DFT-PBEsol run on SnPb2GeSe2S2 (Pm) finished: energy of mixing from SnGe3Se2S2 and SnPb3Se2S2 in the Pm structure = -3.461 meV/atom